Simulation summary

At the rev-vdW-DF2 with spin-orbit coupling level, monolayer ZrS2 on a polar monolayer of CuInP2Se6 (√3×√3 on 1×1 cells, rotated by 30°, the polar layer strained to fit, the polar layer's dipole towards ZrS2, which lies on its side with the Cu) (remark: not checked against measurements; rough, as the gap is nearly or fully closed) shows a valence band discontinuity (Ev of ZrS2 minus Ev of the polar layer) of -1.001 eV, an E_VBM(ZrS2) − E_vac(below the polar layer) of -6.693 eV, a CBM of ZrS2 relative to the CBM of the polar layer of -0.867 eV and a lowest conduction-band energy of ZrS2 referred to the vacuum on the polar-layer side of the heterostructure of -5.611 eV.
At the rev-vdW-DF2 with spin-orbit coupling level, a PtS2/CuGaP2Se6 heterostructure (monolayer on polar monolayer) (√3×√3/1×1 supercell, twist angle 30°, polar layer strained to match, its polarization pointing away from PtS2, which is on its Cu-free side) (remark: not checked against measurements; the polarity is only the starting one, as the polar layer doesn't keep both) shows a valence band discontinuity (Ev of PtS2 minus Ev of the polar layer) of -0.889 eV, an E_VBM(PtS2) − E_vac(below the polar layer) of -5.903 eV, a CBM of PtS2 relative to the CBM of the polar layer of 0.083 eV and a lowest conduction-band energy of PtS2 referred to the vacuum on the polar-layer side of the heterostructure of -4.335 eV.